According to r²SCAN+rVV10, fcc actinium(111)/cubic boron arsenide (111)B has a shortest distance across of 3.21 Å.
According to r²SCAN+rVV10, cubic TbHg(100)/tetragonal tin dioxide (100) has a shortest distance across of 2.12 Å and an interface dipole of -2.26 eV.
According to r²SCAN+rVV10, Pbam Bi2Al4O9(001) on Fd-3m C(100) has a shortest distance across of 1.22 Å and an interface dipole of -0.630 eV.
At the r²SCAN+rVV10 level, cubic BaNbO3(100)/monoclinic hafnium oxide (111) shows a shortest distance across of 2.07 Å and an interface dipole of -1.01 eV.
According to r²SCAN+rVV10, orthorhombic ruthenium diboride (001)/tetragonal tin dioxide (101) has a shortest distance across of 2.04 Å and an interface dipole of -2.00 eV.
According to r²SCAN+rVV10, Cmcm ZrSi2(010) on F-43m ZnS(100), fit 2 has a shortest distance across of 2.71 Å and an interface dipole of -0.140 eV.
At the r²SCAN+rVV10 level, hexagonal titanium(10-11)/chalcopyrite magnesium germanium phosphide (100) shows a shortest distance across of 2.37 Å and an interface dipole of -0.664 eV.
According to r²SCAN+rVV10, P63/mmc Ru(10-11) on Pmc21 AlInN2(010) [wurtzite (10-10)] has a shortest distance across of 2.24 Å and an interface dipole of 1.04 eV.